Cd$_{2}$PCl [R3m, #160]; PBEsol; bulk modulus: 33 GPa
C14H10N4O4 [P-1], -2.4% uniaxial strain along [100]; r2SCAN+D3(BJ); longest distance from C to its first shell of neighbours: 1.424 Å
H4CuO2Cl2 [Pmna], at 5 GPa; TASK; net moment: 0.11 μB/atom
HfPdAu [I4mm, #107]; HSE06; volume: 17.6 Å³/atom